DFT results

Compound	Symmetry	Case	Method	Remark	Result
4H-SiC	-	point defect Pt_i, 4H polytype, charge -2, atom: Pt with 3 C at 2.03 to 2.38 Å and 5 Si at 2.15 to 2.57 Å, part of the defect	DFT (r2SCAN)	-	ground-state Bader charge of Pt -0.95 e
Ge4SeS3	P-1	interstitial Pd, an ordered alloy	DD-RSH-CAM	a lower state may be missing; a charge may not be stable; this method missed its lab check on levels	zero-phonon line for electron capture in charge state +1 1.18 eV; structural relaxation energy after a defect of charge +1 captures an electron 0.34 eV; peak emission energy Eem for electron capture at charge +1 (if radiative) 0.84 eV; emission FWHM at 300 K for electron capture in charge state +1 0.32 eV
a-InGaZnO (In:Ga:Zn = 10:1:1)	-	In atom (bonded to 5 O and 1 H; to 5 O without the defect; 1.97 Å from the defect) at interstitial H (charge -1; as H on metal; nearest metals In at 1.9 Å, In at 2.0 Å, Zn at 2.5 Å, In at 3.0 Å and In at 3.6 Å)	DFT (r2SCAN)	such values missed their lab check, which had only other elements; a learned potential made the glass; usually not the lowest form at this charge	¹¹⁵In NMR quadrupolar coupling parameter C_Q 196 MHz; electric field gradient asymmetry parameter 0.84
single fluorine adatom supported on monolayer ZrS2 in the 1T phase	-	-	r2SCAN+rVV10	may depend on the cell and k-mesh	nearest Zr neighbor distance at the minimum-energy binding site 1.92 Å; height h at the preferred adsorption site, above the top atom of the clean surface 1.41 Å; Bader charge at the most stable site -0.67 e; abs(ms) of the adatom from Hirshfeld partitioning, lowest-energy adsorption site 0.00 μB